{"compound": "CaAlTaO5", "space_group": "C2/c", "system": "neutral V_Al, Al-rich limit", "method": "DFT-r2SCAN", "formation energy without structural relaxation [eV]": 13.83, "change in total magnetic moment [μB]": 1}
{"compound": "Nb2O2(Se2O5)(SeO3)2", "space_group": "Pc", "system": "V_O, 2a site (0.59, 0.1, 0.33), most favorable growth conditions for the defect", "method": "r2SCAN with HSE06 band edges", "remark": "further charges may be stable", "midgap formation energy [eV]": 0.79}